Q: What does rev-vdW-DF2 give for W3MoSe4Te4 [P3m1] (-3% biaxial strain in the (0001) plane)?
A: The lattice constant a is 3.316 Å, the lattice constant c is 27.71 Å, the density is 9.274 g/cm³, the mean distance to the nearest neighbour is 2.608 Å, the shortest distance from Se to its first shell of neighbours is 2.527 Å and the longest distance from Se to its first shell of neighbours is 2.543 Å.

Q: What does DFT (PBEsol) give for ordered Si0.5Ge2.5N4 [Pm] (-0.75% uniaxial strain along [001])?
A: The lattice constant a is 7.979 Å, the lattice constant b is 3.057 Å, the lattice constant c is 7.928 Å, the density is 4.970 g/cm³, the mean distance to the nearest neighbour is 1.805 Å and the shortest distance from Ge to its first shell of neighbours is 1.821 Å.

Q: What does DFT (PBE) give for the zirconium ruthenium nitride ZrRuN2 [R-3m] (+1% biaxial strain in the (0001) plane)?
A: The lattice constant a is 3.351 Å, the lattice constant c is 13.35 Å, the density is 8.451 g/cm³, the mean distance to the nearest neighbour is 2.212 Å, the shortest distance from N to its first shell of neighbours is 2.190 Å and the longest distance from N to its first shell of neighbours is 2.277 Å.

Task: estimate the DFT (PBEsol) result for SrFeCO2 [P4/mmm].
Answer: lattice constant a 3.984 Å, lattice constant c 3.602 Å, density 5.444 g/cm³ and mean distance to the nearest neighbour 2.054 Å

Task: estimate the DFT (r2SCAN) result for the silver bismuth vanadium oxide AgBiV4O12 [P-1] (at 5 GPa).
Answer: lattice constant a 4.962 Å, lattice constant b 6.921 Å, lattice constant c 7.078 Å, density 5.600 g/cm³, mean distance to the nearest neighbour 1.788 Å and mean distance from the Ag site to its 6 nearest neighbours 2.322 Å

Q: What does DFT (PBE) give for GeSi5 [Imm2]?
A: The lattice constant a is 3.897 Å, the lattice constant b is 11.69 Å, the lattice constant c is 5.510 Å, the density is 2.820 g/cm³ and the mean distance to the nearest neighbour is 2.374 Å.

Task: estimate the DFT (PBEsol) result for ordered Mg0.5Zn0.5Te [P-4m2] (+1% biaxial strain in the (001) plane).
Answer: lattice constant a 4.445 Å, lattice constant c 6.248 Å, density 4.640 g/cm³, mean distance to the nearest neighbour 2.688 Å, shortest distance from Zn to its first shell of neighbours 2.659 Å and longest distance from Zn to its first shell of neighbours 2.659 Å

Task: estimate the DFT (r2SCAN) result for the titanium tantalum carbide Ti3Ta5C4 [P3m1].
Answer: lattice constant a 3.071 Å, lattice constant c 19.76 Å, density 11.28 g/cm³, mean distance to the nearest neighbour 2.291 Å, shortest distance from Ta to its first shell of neighbours 2.154 Å and longest distance from Ta to its first shell of neighbours 3.071 Å

Q: What does DFT (PBE) give for PtPdGeSi [P2_1/m] (+1% biaxial strain in the (001) plane)?
A: The lattice constant a is 5.801 Å, the lattice constant b is 3.649 Å, the lattice constant c is 6.104 Å, the density is 10.34 g/cm³, the mean distance to the nearest neighbour is 2.472 Å and the shortest distance from Ge to its first shell of neighbours is 2.552 Å.

Q: What does DFT (PBE) give for In5AlP6 [P-4m2]?
A: The lattice constant a is 4.156 Å, the lattice constant c is 17.65 Å, the density is 4.287 g/cm³, the mean distance to the nearest neighbour is 2.534 Å, the shortest distance from In to its first shell of neighbours is 2.568 Å and the longest distance from In to its first shell of neighbours is 2.578 Å.

Task: estimate the DFT (PBEsol) result for In4GaP4As [Cm] (+2% biaxial strain in the (001) plane).
Answer: lattice constant a 21.88 Å, lattice constant b 4.201 Å, lattice constant c 5.707 Å, density 4.788 g/cm³, mean distance to the nearest neighbour 2.497 Å and shortest distance from As to its first shell of neighbours 2.608 Å

Task: estimate the DFT (PBEsol) result for the Ag-Cu-Sn compound Ag3Cu3Sn2 [Pmm2] (-1% biaxial strain in the (100) plane).
Answer: lattice constant a 4.541 Å, lattice constant b 5.743 Å, lattice constant c 4.908 Å, density 9.752 g/cm³, mean distance to the nearest neighbour 2.722 Å and shortest distance from Sn to its first shell of neighbours 2.699 Å

Task: estimate the PBE+D3(BJ) result for Hf5S6Se2Te2 [Cm] (+2% uniaxial strain along [100]).
Answer: lattice constant a 22.32 Å, lattice constant b 3.663 Å, lattice constant c 9.108 Å, density 6.872 g/cm³, mean distance to the nearest neighbour 2.586 Å and shortest distance from Hf to its first shell of neighbours 2.507 Å

Task: estimate the DFT (PBE) result for Ga3AlN3As [P3m1].
Answer: lattice constant a 3.354 Å, lattice constant c 11.47 Å, density 5.247 g/cm³ and mean distance to the nearest neighbour 2.035 Å

Task: estimate the DFT (PBE) result for the Rh-Co-Ni compound RhCo4Ni [Cm] (+3% biaxial strain in the (001) plane).
Answer: lattice constant a 9.556 Å, lattice constant b 2.647 Å, lattice constant c 5.841 Å, density 9.262 g/cm³, mean distance to the nearest neighbour 2.470 Å and shortest distance from Ni to its first shell of neighbours 2.436 Å

Q: What does DFT (PBEsol) give for the zirconium molybdenum nitride Zr2MoN3 [P-3m1]?
A: The lattice constant a is 3.180 Å, the lattice constant c is 7.571 Å, the density is 8.026 g/cm³, the mean distance to the nearest neighbour is 2.215 Å, the shortest distance from Zr to its first shell of neighbours is 2.226 Å and the longest distance from Zr to its first shell of neighbours is 2.270 Å.